Calculated properties

Formula, Symmetry, Theory, G-modulus [GPa], Modulus of elasticity in tension [GPa], measured
P2O5, "C2/c, No. 15", r2SCAN, 55, 132, "P2O5 (amorphous): shear modulus 12.1 GPa, Young's modulus 31.1 GPa"
KMg2BiSe, "P21/c, No. 14", r²SCAN+rVV10, 15, 38, -
cubic K2SiF6, -, r2SCAN, 12, 31, -
PbNi2V2O8, "I41cd, No. 110", r²SCAN+U, 53, 134, -